First-principles data

With HSE06 hybrid DFT, we obtain for As at the In position (As_In) in zincblende indium(III) phosphide (zero net charge) (remark: from a small supercell, whose images affect the defect strongly) an As–P distance to the 4 nearest P neighbors of 2.54 Å and an As–P bond-stretching force constant (4 nearest P neighbours) of 3.0 eV/Å².

With r2SCAN meta-GGA, we obtain for As at the Al position (As_Al) in zincblende aluminium phosphide (zero net charge) an As–P distance to the 4 nearest P neighbors of 2.51 Å and an As–P bond-stretching force constant (4 nearest P neighbours) of 3.6 eV/Å².

Calculations on As on B's site in zinc-blende BP [F-43m] (charge +2) with HSE06 hybrid DFT (remark: from a small supercell, whose images affect the defect strongly) yield an As–P distance to the 4 nearest P neighbors of 2.21 Å and an As–P bond-stretching force constant (4 nearest P neighbours) of 13.6 eV/Å².